Calculated properties

| compound | space group | method | N(E) within ~0.2 eV of E_F [states/eV per atom] |
|---|---|---|---|
| Ba2Zn7Al | #115 | DFT-LDA | 0.641 |
| LaNiO3 | #74 | r2SCAN meta-GGA | 0.291 |